Calculated properties

At the HSE06 ΔSCF on r2SCAN geometries level, an oxygen divacancy in monoclinic HfO2 (charge -2, on the O site with 4 Hf at 2.14 to 2.25 Å, atom: Hf with 5 O at 2.07 to 2.33 Å, 2.0 Å from the defect) (remark: such values missed their lab check, which had only other elements; the ground state's spin is unsure; the frozen core may make Hf's shifts 10 to 20% too large) shows a Hf 4f core-level shift relative to the perfect crystal of -2.56 eV.

According to r2SCAN ΔSCF on HSE06 geometries, a Hf atom (bonded to 6 O at 2.10 to 2.52 Å and 1 Hf at 3.81 Å; 1.9 Å from the defect's centre; 1.4 Å into the monoclinic HfO2 from the interface) at an O vacancy (charge -1; spin moment 1 μB; 1.5 Å into the monoclinic HfO2 from the interface) in a stack of monoclinic HfO2(001) on amorphous SiO2 (remark: atoms' shifts narrowly missed their lab check; one small model of the interface; the mean of any spin-split line; the frozen core made Hf's shifts 21% too large in test molecules) has a Hf 4f XPS peak shift on the binding-energy scale, measured from the mean position inside the defect-free monoclinic-phase HfO2 of -1.38 eV.

At the r2SCAN ΔSCF on HSE06 geometries level, a Hf atom (bonded to 6 O at 1.99 to 2.71 Å; 2.2 Å from the defect's centre; 0.7 Å into the amorphous HfO2 from the interface) at an O vacancy (charge +2; 0.3 Å into the amorphous Al2O3 from the interface) in a stack of amorphous HfO2 on an amorphous Al2O3 substrate (remark: atoms' shifts narrowly missed their lab check; one small model of the interface; includes a wider rearrangement of the stack; atoms move off their sites; the defect has rebonded away from its first site; the frozen core made Hf's shifts 21% too large in test molecules; not converged with the cell's size) shows a Hf 4f CLS vs. the same atom with the defect absent of 0.70 eV.

At the LAK ΔSCF on r2SCAN geometries level, a Hf atom (bonded to 6 O at 2.06 to 2.33 Å and 1 N at 2.44 Å; 3.4 Å from the defect's centre; 3.4 Å into the amorphous HfO2 from the electrode's outer plane) at C on O's site (in the electrode's outer plane) in a stack of sandwich of non-crystalline HfO2 between TiN(001) slabs (oxygen content raised by 5.2 atoms per nm²) (remark: atoms' shifts narrowly missed their lab check; one small model of the interface; the stack has a lower, rebuilt form; includes a wider rearrangement of the stack; atoms move off their sites; the frozen core made Hf's shifts 21% too large in test molecules) shows a Hf 4f CLS vs. the same atom with the defect absent of -0.10 eV.

At the PBEsol ΔSCF on HSE06 geometries level, a Hf atom (bonded to 7 O at 2.09 to 2.21 Å and 1 H at 2.46 Å; bonded to the added H; 4.0 Å into the orthorhombic Hf0.5Zr0.5O2 from the interface) at interstitial H (charge -1; 3.4 Å into the orthorhombic Hf0.5Zr0.5O2 from the interface) in a stack of orthorhombic Hf0.5Zr0.5O2(100) on amorphous SiO2 (remark: atoms' shifts narrowly missed their lab check; one small model of the interface; the alloy is an ordered stand-in; the frozen core made Hf's shifts 21% too large in test molecules) shows a core-level Hf 4f binding-energy shift (relative to the mean line inside the orthorhombic Hf0.5Zr0.5O2 without the defect) of -0.23 eV, an initial-state part of the Hf 4f shift (relative to the mean line inside the orthorhombic Hf0.5Zr0.5O2 without the defect) of -0.20 eV and a Hf 4f ΔBE, final-state part (ref. mean line inside defect-free o-Hf0.5Zr0.5O2) of -0.03 eV.

According to r2SCAN ΔSCF, a Hf atom (bonded to 7 O at 2.07 to 2.37 Å; 5.5 Å into the amorphous HfO2 from the electrode's outer plane) in a stack of amorphous HfO2 between Pt(111) electrodes (remark: atoms' shifts narrowly missed their lab check; one small model of the interface; the stack has a lower, rebuilt form; the shift's zero is unsure by a few tenths of an eV; the frozen core made Hf's shifts 21% too large in test molecules) has a Hf 4f BE shift (reference: mean peak position in amorphous HfO2, 3–5.5 Å from the metal) of 0.21 eV.

At the HSE06 ΔSCF on r2SCAN geometries level, fluorine on the oxygen site paired with a zirconium vacancy in ordered Hf0.5Zr0.5O2 [Pc] (polar orthorhombic phase, Hf and Zr in alternate (001) planes, charge -3, on the O site with 2 Zr at 2.04 to 2.16 Å and 1 Hf at 2.13 Å, atom: Hf with 6 O at 2.02 to 2.26 Å and 1 F at 2.11 Å, 2.1 Å from the defect) (remark: such values missed their lab check, which had only other elements; the frozen core may make Hf's shifts 10 to 20% too large) shows a Hf 4f core-level shift relative to the perfect crystal of -0.13 eV.